{"formula": "Ca3Mg5F16", "sg": "P2/c", "case": "(411) surface", "xc": "r2SCAN+rVV10", "γ_surf [J/m2]": 0.74}
{"formula": "ordered Hf0.5Zr0.5TaN3(100) slab", "sg": "No. 38", "xc": "r2SCAN", "γ_surf [J/m2]": 1.49}